First-principles data

Crystal; Space group; Case; Theory; Lowest zone-center optical phonon frequency (negative if imaginary) [1/cm]
MgFeIrSn; F-43m; -; MACE-MPA-0 (machine-learned potential); 117.4
MgNi2Sb; Fm-3m; -; GGA-PBEsol; 109.0
NaNi2In2; C2/m; -; HSE; 96.41
Y8Fe; P-62m; -; SevenNet-l3i5 (machine-learned potential); 31.42
ZrAgSi; I4/mmm; -; MACE-MPA-0 (machine-learned potential); 80.79
Cu2HgSiO4; Pmn21; -; SevenNet-l3i5 (machine-learned potential); 17.07
WTiSiC3; P3m1; -; PET-OMat-S (machine-learned potential); 76.31
Ti5Zn3; Cmmm; -; GGA-PBEsol; 84.23
CdHgSSe; P3m1; -; Stillinger-Weber (force field); 67.85
Ru4AgPt3Al8; I4/mmm; -; PET-OMat-S (machine-learned potential); 90.25
Sc3Ga3WO12; R3; -; CHGNet 0.3.0+D3(BJ) (machine-learned potential); -27.15
In3Ga2AsSb4; Imm2; -; PET-MAD-S 1.6 (machine-learned potential); 36.83
Pd2Ni2GeTi; P4mm; -; PET-OMat-S (machine-learned potential); 62.34
CmPt2; Fd-3m; pressure: 6 GPa; r²SCAN; 44.54
CoAl2SO8; Cmmm; -; SevenNet-l3i5 (machine-learned potential); -175.4
Pt2Cu3; I4/mmm; -; HSE; 73.77
CoNi2Ga3; P4/mmm; -; GGA-PBEsol; 108.3
VBBiO; P4/nmm; -; SevenNet-0 (machine-learned potential); -310.1
AgRhSi2; P21/m; -; PET-OMat-S (machine-learned potential); 63.76
C2H7ClN4O5; P21/c; pressure: 4 GPa; rVV10; 69.89
Ta4VMn5; P4/mmm; -; GGA-PBEsol; 50.99
MgZnSeTe; R3m; -; GGA-PBEsol; 40.16
Fe8Co3Pt2Ni3; Amm2; -; EAM (force field); 57.40
CaY2GaO; P4/mmm; -; MACE-MPA-0 (machine-learned potential); 105.0
In4GaP4Sb; Imm2; -; MACE-MPA-0 (machine-learned potential); 41.38
ThS2; P4/nmm; -; r²SCAN; 45.80
InAlAs2; P3m1; using the InAlP2 cell parameters; GGA-PBEsol; 17.27
MgHg3Se3Te; P3m1; -; PET-OMAD-S+D3(BJ) (machine-learned potential); 14.17
SrCuSe2; P4/mmm; -; SevenNet-0 (machine-learned potential); 53.45
CO2 phase III; -; pressure: 6 GPa; DFT-LDA; 115.6
CoPdPt; Imm2; -; MACE-MPA-0 (machine-learned potential); 100.3
TiZnCd2In3; C2/m; -; GGA-PBEsol; 18.63